full-Heusler Co₂FeAl(110) slab, 4.0 Å thick
functional: WC
work function φ: 4.6 eV

nickel (Ni), (101̄0)-oriented film, ~9 Å thick, outermost Ni replaced by Au
functional: revPBE
work function φ: 5.1 eV

TiTaSiGe(100) slab (space group Pmn2₁, no. 31), 3.5 Å thick
functional: DFT (PBE)
work function φ: 4.0 eV

CuGaAl(110) slab (space group F4̄3m, no. 216), 8.1 Å thick
functional: PBE+D4
work function φ: 4.6 eV

Na₃Sn, (100)-oriented film, ~10 Å thick, outermost Na replaced by Cd
functional: PW91
work function φ: 3.3 eV

MnSSe (space group P2/m, no. 10), 2D slab, 2 layers thick
functional: DFT-LDA
work function φ: 5.6 eV

cobalt monoboride (CoB), (010)-oriented film, ~11 Å thick, outermost B replaced by P
functional: DFT (PBEsol)
work function φ: 5.1 eV

Ti₅C₂N₃(100) slab (space group C2/m, no. 12), 10.1 Å thick
functional: DFT (PBEsol)
work function φ: 3.2 eV

Mg₂Zn(101̄0) slab (space group P6̄2m, no. 189), 13.9 Å thick
functional: WC
work function φ: 3.0 eV

Ni₃In₂Sb₂(010) slab (space group Cm, no. 8), 8.1 Å thick
functional: DFT (PBE)
work function φ: 4.4 eV

MnNiP(010) slab (space group Pnma, no. 62), 5.2 Å thick
functional: DFT (PBE)
work function φ: 4.4 eV

ordered PdGe₀.₅Si₀.₅(010) slab (space group P2₁/m, no. 11), 3.5 Å thick
functional: r2SCAN meta-GGA
work function φ: 4.7 eV